{"compound": "gas-phase oxidative addition NbCp(CO)3 + HI → NbHCpI(CO)3", "method": "ωB97X-D3(BJ)", "Hirshfeld charge of Nb in the first reactant [e]": 0.40, "R_I–H (reacting bond in reactant 2) [angstrom]": 1.61, "second-reactant Mayer bond order for the I–H bond that undergoes reaction": 0.99, "iodine partial charge in reactant 2 (Hirshfeld scheme) [e]": -0.06}
{"compound": "diamond-cubic Ge", "system": "N(Ge)–Si(Ge), at the measured lattice, charge -1, Cs symmetry, local vibrational mode: the 2nd highest of 5", "method": "r²SCAN", "harmonic wavenumber ν̃ [cm⁻¹]": 506, "vibrational wavenumber in the harmonic approximation using a cell with 64 sites and a single k point [cm⁻¹]": 493, "harmonic vibrational frequency with silicon-30 substituted for the defect's silicon-28 atom [cm⁻¹]": 505, "harmonic wavenumber after ¹⁴N → ¹⁵N isotopic substitution at the defect N atom [cm⁻¹]": 491}
{"compound": "bare Mo(110) slab", "system": "C atom (bonded to 3 H and C; one of 3 alike) of intact adsorbed (3-aminopropyl)triethoxysilane, surface concentration Γ = 0.65 nm⁻²", "method": "RPBE ΔSCF on r2SCAN+rVV10 geometries", "remark": "not checked against measurements; the hole is probably overscreened in this small cell", "core-level C 1s binding-energy shift (relative to C bonded to 3 H and C in gaseous APTES, after adding the adsorbate-free surface's work function) [eV]": -0.17}
{"compound": "m-HfO₂", "system": "Mg(Hf)–N(O), charge 0, spin 1/2, on the O site with 3 Hf at a mean 2.08 Å, about C1 symmetry, nucleus: Hf with 6 O at 2.09 to 2.19 Å and 1 N at 2.21 Å, 2.21 Å from the atom with the most spin", "method": "HSE", "remark": "the isotropic part lacks core polarization", "¹⁷⁷Hf isotropic hyperfine parameter a_iso [MHz]": -24.4, "¹⁷⁷Hf anisotropic hyperfine parameter b (A∥ = a + 2b) [MHz]": -0.89}
{"compound": "zinc blende GaN with Ca on 12.5% of the cation sites and Sn on 12.5% of the cation sites", "system": "stress-free, one quasi-random Ga36Ca6Sn6N48 cell", "method": "GGA-PBEsol", "remark": "not checked against measurements", "a-axis lattice parameter [angstrom]": 4.641}
{"compound": "CH₃CH₂OH(ads) → CH₃CHOH(ads) + H(ads) on Ru(0001) at a F precoverage of 11.8 nm⁻²", "system": "A = 1.02 nm²", "method": "RPBE//rev-vdW-DF2", "remark": "includes a transfer of charge that depends on the cell, and is probably overstated", "E_a,rev (from separately adsorbed products) [eV]": 2.33}
{"compound": "interstitial molecular O₂ in amorphous gallium zinc oxide (Ga:Zn = 1:1)", "method": "DD-PBE0", "remark": "a learned potential made the glass; not checked against measurements, and a related check on crystals missed", "(0/-2) transition level SD over void-adjacent sites [eV]": 0.15, "(0/-1) transition level SD over void-adjacent sites [eV]": 0.27, "(-1/-2) transition level SD over void-adjacent sites [eV]": 0.30}
{"compound": "reaction CN* → C* + N* on Sc/Si-terminated ScSi(010) (axes c < a < b)", "method": "harmonic transition-state theory on RPBE//rev-vdW-DF2", "remark": "a lower minimum than the products' lies just after the saddle", "common logarithm of the rate constant of the back reaction in s⁻¹ per site, at 300 °C and unit coverages": 5.7}
{"compound": "cubic InP", "space_group": "F-43m, No. 216", "system": "point defect Mn(In), total magnetic moment 4 μB for q = 0 and 5 μB for q = -1", "method": "HSE", "remark": "depends on the cell's size", "charge-state transition level (0/-1) referenced to the VBM [eV]": 0.15, "charge-state transition level (0/-1) under the CBM [eV]": 1.20, "lab value": "InP (F-43m): defect level above the valence band 0.22004 eV (for Mn, acceptor, infrared absorption), defect level above the valence band 0.27 eV (for Mn, acceptor)"}
{"compound": "cubic La₂O₃", "space_group": "Ia-3, No. 206", "system": "point defect B(O)", "method": "G₀W₀@r2SCAN + r2SCAN relaxation energies", "remark": "r2SCAN misplaces the host's 4f levels; a charge may not be stable; the host's gap may be too narrow; the carriers probably lie mostly on the host's atoms; not converged with the cell's size; not checked against measurements", "charge-state transition level (+3/+2) referenced to the VBM [eV]": 3.60}
{"compound": "O-vacancy defect in a-In-Mg-Zn-O of metal composition In:Mg:Zn = 3:1:2 (atomic)", "method": "HISS", "remark": "a learned potential made the glass; leaves out levels buried in the valence band; some of its traps are shallow in r2SCAN, and may ionise in a larger cell", "standard deviation among sites of the filled Kohn-Sham defect level, charge state 0 [eV]": 0.43}
{"compound": "hydroxylated (101) face of α-cristobalite SiO₂ with 4.9 OH nm⁻² present as single silanols", "system": "band of the torsion of OH bonded to Si (one mode per cell) at the reacting site after the step O-H* + HfCp(NMe2)3 → O-Hf(NMe2)3* + CpH, simulation cell of 1.6 nm²", "method": "r2SCAN+rVV10", "remark": "not checked against measurements; the product may have lower forms", "IR intensity per cell with the field normal to the surface [km/mol]": 17}
{"compound": "amorphous Si₂N₂O terminated with 1.7 NH₂, 3.4 OH and 3.4 NH per nm²", "system": "surface Si atom (bonded to O and N, and to 2 O of the adsorbate; 1.6 Å below the adsorbate-free surface's top heavy atom) beside reacted RuO4 (turned into H2NO4Ru (with NH2 from the slab, on Si)), surface concentration Γ = 0.85 nm⁻²", "method": "r2SCAN on r2SCAN+rVV10 geometries", "remark": "one small patch, and a learned potential made the glass; the surface is metastable, as it has a lower form; other products may be lower; less sure, as electrons probably drifted into a level that the hole pulls down", "Si Bader charge (core-hole state, incl. hole charge) [e]": 3.30}
{"compound": "anatase (TiO₂)", "system": "point defect Cr(Ti), charge +1, spin 1/2, about Cs symmetry, nucleus: Ti with 6 O at 1.87 to 2.02 Å, 3.0 Å from the atom with the most spin, mean of 2 alike", "method": "r2SCAN on HSE06 geometries", "remark": "hardly checked against measurements for such a metal; in a test radical the isotropic part was over 25% off the all-electron value", "isotropic HFCC of titanium-47 [MHz]": -8.19, "⁴⁷Ti anisotropic hyperfine coupling b (A∥ = a + 2b) [MHz]": -0.59}
{"compound": "a-In–Ga–Zn–O with cation ratio In:Ga:Zn = 3:1:1", "system": "O atom (bonded to 1 In and 2 Ga; 2.97 Å from the defect) at interstitial H (charge -1; as H on metal; nearest metals In at 1.9 Å, In at 1.9 Å, Ga at 3.2 Å, Ga at 3.3 Å and Ga at 3.3 Å)", "method": "r²SCAN", "remark": "not checked against measurements; a learned potential made the glass; usually not the lowest form at this charge; without the cell's charged background, about 0.2 eV higher per unit of positive charge; with the core hole its sign may differ", "initial-state ΔBE(O 1s) vs. the O mean in the defect-free film [eV]": -0.23, "initial-state O 1s core-level shift (CLS) from the same atom's binding energy in the pristine structure [eV]": 0.11}
{"compound": "fivefold-coordinated site on CrF₃(01-12)", "system": "reaction Cr* + 3 F* + 3 Al(CH3)3(g) → Cr vacancy + Cr(CH3)3(g) + 3 AlF(CH3)2(g) at a top Cr atom (originally bonded to 5 F), cell area 1.27 nm²", "method": "rev-vdW-DF2//r2SCAN+rVV10", "remark": "r2SCAN+rVV10 missed its lab check on which materials etch; includes a rearrangement of the surface; its electronic state is in doubt", "overall reaction energy per removed atom [eV]": 3.43}